Calculated properties

r2SCAN on r2SCAN+rVV10 geometries run on Ru(0001) with a quarter monolayer of atomic oxygen adsorbed at hcp hollows in a (2×2) arrangement, C atom (bonded to 3 H and N; C-N 1.47 Å; one of 3 alike) of intact adsorbed SiH2(NMe2)2, at a coverage of 0.99/nm² (remark: at best metastable, as a reacted form is lower; a bond of the surface opens) finished: Bader charge of C (ground state) = 0.33 e, Bader charge of C (with the core hole, counting its charge) = -0.80 e, adsorbate's gain of Bader electrons with the core hole (which overstates the charge transfer) = 0.45, range of the initial-state C 1s shifts over the like atoms (highest less lowest) = 0.32 eV
DFT-LDA run on bilayer of MoSiGeN4 (N-Si-N-Mo-N-Ge-N from the bottom) on MoSi2N4 in AbBcBbA AcCbCcA stacking, site order bottom to top, uppercase = anion, coherently strained layers (remark: not checked against measurements) finished: energy relative to AbBcBbA BaAcAaB stacking = 66.21 meV per unit cell, interlayer spacing between the facing atomic planes = 3.621 Å, electrostatic potential step (vacuum above minus below) = -567.9 mV
hybrid DFT (HSE06) run on θ-Al₂O₃, Mg(Al) defect, charge 0, spin 1/2, on the Al site with 6 O at a mean 1.93 Å, about C1 symmetry, nucleus: O with 2 Al at 1.83 to 1.96 Å and 1 Mg at 2.12 Å, with the most spin (remark: HSE06, which gave the structure, may spread the hole too far) finished: isotropic ¹⁷O hyperfine coupling a = -50.2 MHz, axial ¹⁷O hyperfine coupling b (A∥ = a + 2b) = -121 MHz, quadrupole coupling eQVzz/h of ¹⁷O = -13.7 MHz, field-gradient asymmetry η = 0.32, net spin on the atom (in its Voronoi cell) = 0.799 electrons, net s spin on the atom (in its PAW sphere) = 0.012 electrons
DFT (r2SCAN) run on amorphous In-Ga-Zn-O (In:Ga:Zn = 1:3:2), O atom (bonded to 1 In and 2 Ga; 3.35 Å from the defect) at an O vacancy (charge 0; the missing O was bonded to 2 In and 2 Zn; nearest metals Zn at 1.4 Å, In at 1.8 Å, Zn at 2.3 Å, In at 3.1 Å and Zn at 3.2 Å) (remark: not checked against measurements; a learned potential made the glass; with the core hole its sign may differ) finished: initial-state O 1s binding-energy shift (relative to its element's mean in the defect-free film) = -0.28 eV, initial-state O 1s binding-energy shift (relative to the same atom without the defect) = -0.39 eV
HISS run on alpha-Ge, S(Ge)–V(Ge) center, total magnetic moment 1 μB for q = -1 and 0 μB for q = -2 (remark: such values missed their lab check) finished: emission width at 0 K (electron capture at charge -1) = 0.11 eV, emission width at 0 K (hole capture at charge -2) = 0.06 eV
DFT (r2SCAN) run on zincite (ZnO), Mg(Zn)–Liᵢ center, charge +1, Cs symmetry, local vibrational mode: the 4th highest of 5, in a phonon gap (remark: its lab check passed, but had no case like this) finished: harmonic wavenumber = 309 cm-1, harmonic wavenumber (²⁶Mg in place of ²⁴Mg at the defect's Mg) = 304 cm-1
RPBE//rev-vdW-DF2 run on reaction cyclo[CH(SiH₃)CHCHCHCH]* → cyclo[CH(SiH₂)CHCHCHCH]* + H* on Mo/Si-terminated tetragonal MoSi₂(110) (remark: not checked against measurements) finished: reaction energy (each species adsorbed separately) = -0.05 eV
DD-PBE0 on HSE06 geometries run on wurtzite GaN (P63mc), Ca on Ga's site, charge 0, spin 1/2, about Cs symmetry, nucleus: Ga with 4 N at 1.93 to 1.95 Å, 3.38 Å from the atom with the most spin (remark: the isotropic part lacks core polarization) finished: isotropic ⁶⁹Ga hyperfine coupling a = -12.4 MHz, axial ⁶⁹Ga hyperfine coupling b (A∥ = a + 2b) = 0.52 MHz
DD-PBE0 on HSE06 geometries run on HfZrO4 (Pc), C on O's site next to Si on Hf's site, polar orthorhombic phase, Hf and Zr in alternate (001) planes, charge +1, spin 1/2, on the O site with 2 Hf and 1 Zr at a mean 2.11 Å, about C1 symmetry, nucleus: Zr with 7 O at 2.09 to 2.26 Å, 3.12 Å from the atom with the most spin finished: quadrupole coupling eQVzz/h of ⁹¹Zr = -38.9 MHz, net spin on the atom (in its Voronoi cell) = 0.010 electrons
harmonic transition-state theory on r2SCAN+rVV10//rev-vdW-DF2 run on the reaction Rh(cod)(Cp)* → Rh(cyclo[CCHCHCHCH])(cod)* + H* on Rh(111) precovered with 7.6 CO per nm², 1.57 nm² cell, cod: 1,5-cyclooctadiene (remark: the same calculation in rev-vdW-DF2 missed its lab check on clean surfaces' barriers; any barrier to entering the layer is left out; the slab's lower magnetic state isn't used; may be too fast, as any rise to the separated fragments isn't counted) finished: log10 of the reaction probability per collision from the gas (300 °C, if the layer doesn't block it) = 0.0
HSE06 + one-dimensional multiphonon theory run on zircon-type HfSiO₄, Ni(Hf) defect, total magnetic moment 2 μB for q = -2 and 1 μB for q = -3 (remark: the carrier changes its orbital on the way; the repulsion is overstated; such values missed their lab check badly, and real capture can be far faster) finished: direct multiphonon capture cross-section at 300 K (electron capture at charge -2) = 1.9e-23 cm², direct multiphonon capture cross-section at 450 K (electron capture at charge -2) = 3.1e-22 cm², direct multiphonon capture coefficient at 300 K (electron capture at charge -2) = 8.9e-17 cm³/s, activation energy of the capture cross-section near 300 K (electron capture at charge -2) = 0.19 eV
DFT (r2SCAN) run on m-HfO₂, Ba(Hf)–S(O) center, defect charge -2, O site with CN = 3, host d(O–Hf) = 2.04–2.14 Å (remark: such values missed their lab check) finished: initial-state O 1s binding-energy shift from the perfect crystal (mean over 2 atoms 2.4 Å from the defect's centre, the lower in value of 2 sorts there) = -0.85 eV, initial-state O 1s binding-energy shift from the perfect crystal (one atom 2.4 Å from the defect's centre, the higher in value of 2 sorts there) = -0.78 eV, initial-state O 1s binding-energy shift from the perfect crystal (one atom 2.9 Å from the defect's centre, the lower in value of 2 sorts there) = -1.03 eV, initial-state O 1s binding-energy shift from the perfect crystal (one atom 2.9 Å from the defect's centre, the higher in value of 2 sorts there) = -0.48 eV, initial-state O 1s binding-energy shift from the perfect crystal (one atom 3.5 Å from the defect's centre, the lower in value of 2 sorts there) = -0.57 eV, initial-state O 1s binding-energy shift from the perfect crystal (one atom 3.5 Å from the defect's centre, the higher in value of 2 sorts there) = -0.50 eV
PBEsol + transition-state theory with r2SCAN vibrations run on the Si vacancy on Pd-terminated Fe2P-type Pd2Si(11-20), ideal cut, lowest-energy termination (remark: the same calculation in r2SCAN missed its lab check on pure metals' adatoms; its lowest form is Pd vacancy plus Pd on Si's site; the vibrations may not be converged with the k-points; a lower path may exist; this ideal face wouldn't be stable in equilibrium; the crystal distorts easily, so it may depend on the cell; may be far off, as the crystal is nearly unstable) finished: log10 of the defect's own diffusion coefficient in cm²/s at 300 °C (along [001]) = -7.6, log10 of the surface mass-transport diffusivity δD in cm³/s at 100 °C (along [001], stoichiometric crystal) = -38.0, log10 of the surface mass-transport diffusivity δD in cm³/s at 300 °C (along [001], stoichiometric crystal) = -29.4, log10 of the surface mass-transport diffusivity δD in cm³/s at 400 °C (along [001], stoichiometric crystal) = -26.9
DFT (PBEsol) run on wurtzite GaN with Zn on 16.7% of the cation sites and Zr on 16.7% of the cation sites, (0001) film at -2% biaxial strain, one quasi-random Ga32Zn8Zr8N48 cell, uniform polarization reversal through the layered hexagonal structure (remark: the same calculation in r2SCAN+rVV10 missed its lab check; real films switch at far lower fields) finished: intrinsic coercive field from the path's steepest slope (forward) = 35.9 MV/cm, intrinsic coercive field from the path's steepest slope (backward) = 35.7 MV/cm
RPBE run on RuAl (CsCl prototype), Σ5 (210)[001] symmetric tilt GB, Mn on Ru site, 1.19 nm² per solute atom (remark: not checked against measurements) finished: segregation energy from a substitutional site in bulk RuAl (negative if bound) (most stable site) = -0.59 eV
harmonic transition-state theory on optB88-vdW//rev-vdW-DF2 run on the reaction Ta(CH3O)5(NH2)* → Ta(CH3O)4(NH2)* + CH3O* on N-terminated ε-TaN(10-11) (remark: the same calculation in rev-vdW-DF2 missed its lab check on barriers; a bond is so stretched that an adsorbate may be little more than its pieces; an earlier saddle may be higher; no saddle was found on the path) finished: log10 of the backward rate constant in s⁻¹ (300 °C, per site at unit coverages) = -6.8
hybrid DFT (HSE06) run on Si-I, Au(Si)–S(Si) center, charge 0, spin 1/2, about Cs symmetry, nucleus: Au with 3 Si at 2.35 to 2.38 Å and 1 S at 2.77 Å, part of the defect and with the most spin (remark: transition-metal guests' couplings missed their lab check; the orbital term is left out, and may be large) finished: principal ¹⁹⁷Au hyperfine value (smallest in size) = -3.65 MHz, principal ¹⁹⁷Au hyperfine value (middle in size) = -60.5 MHz, principal ¹⁹⁷Au hyperfine value (largest in size) = -70.9 MHz, core-polarization part of the isotropic ¹⁹⁷Au hyperfine coupling = -6.42 MHz
r2SCAN on HSE06 geometries run on wurtzite AlN (P63mc), Si on Al's site next to Ti on Al's site, charge 0, spin 1, about C1 symmetry, nucleus: Ti with 4 N at 2.06 to 2.18 Å, part of the defect and with the most spin (remark: not checked against measurements) finished: quadrupole coupling eQVzz/h of ⁴⁷Ti = -11.2 MHz
optB86b-vdW on r2SCAN geometries run on niobium carbide (NbC) (Fm3̄m, No. 225), vacancy-assisted platinum migration, substitutional on the C site, paired with V_C (remark: not checked against measurements; activation energies built on it missed their lab check) finished: migration barrier (in all three dimensions) = 3.10 eV, top of the highest hop in which the guest moves (above the lowest guest-vacancy pair) = 2.63 eV
rev-vdW-DF2 run on pristine Ti(0001), ordered monolayer of the thiol C6H6S (R-SH → RS* + ½ H2, R = phenyl), 3.37 molecules/nm², 1 per cell (remark: r2SCAN+rVV10's magnetism here may be an artefact; a ring has leant over, and binds through its carbons; without spin, though the layer may be magnetic) finished: mean number of bonds to the surface = 8 per molecule, mean bond length from the molecule's C to the surface's Ti = 2.29 Å, mean bond length from the molecule's S to the surface's Ti = 2.49 Å
PBEsol ΔSCF on r2SCAN+rVV10 geometries run on pristine Mo(110), Si atom (bonded to 2 H and 2 N, and to 2 Mo of the surface) of intact adsorbed SiH2(NMe2)2, at a coverage of 0.89/nm² (remark: not checked against measurements) finished: core-level Si 2p3/2 binding-energy shift (relative to Si bonded to 2 H and 2 N in gaseous SiH2(NMe2)2, after adding the adsorbate-free surface's work function) = -1.00 eV
optB88-vdW//rev-vdW-DF2 run on surface reaction Al(C₂H₅)₃Cl* → Al(C₂H₅)₃* + Cl* on aluminum-terminated D023-ZrAl₃(110) (remark: the same calculation in rev-vdW-DF2 missed its lab check; only an estimate, as no saddle converged; further bonds break past the saddle) finished: activation barrier from the adsorbed reactant = 0.31 eV
transition-state theory on HSE06-D3(BJ)//r2SCAN+rVV10 with a CCSD(T) cluster correction run on (0001) face of beta-Si₃N₄ carrying 6.0 NH₂ and 6.0 NH groups per square nanometer, etch step (*N)2(*NH)Si(OH) + HF(g) + H2O(g) → (*N)2SiF(OH)···*NH2 + H2O(g) (HF adding across the Si-N back bond (to *NH), with H2O as the proton's relay), 1.50 nm² surface cell (remark: r2SCAN+rVV10 missed its lab check on barriers; a proton is already shared or passed in the adsorbed state; the products lie above the transition state; this method's largest rise lies between other states) finished: log10 of the rate constant of crossing the barrier in s⁻¹ (from the adsorbed state, 25 °C) = -10.3, log10 of the rate constant of crossing the barrier in s⁻¹ (from the adsorbed state, 250 °C) = -0.8, log10 of the rate constant of crossing the barrier in s⁻¹ (from the adsorbed state, 600 °C) = 4.2
optB88-vdW//rev-vdW-DF2 run on reaction Si2H6* → 2 SiH3* on Si-terminated MnP-type RhSi(011) (axes b < a < c) precovered with 12.6 Si per nm², surface cell area 1.58 nm² (remark: the same calculation in rev-vdW-DF2 missed its lab check on clean surfaces' barriers; the search may have missed a lower arrangement of the layer) finished: activation barrier from the adsorbed reactant = 0.90 eV, reverse activation barrier from the separately adsorbed products = 1.86 eV, energy of the transition state relative to the gas-phase reactant = 0.38 eV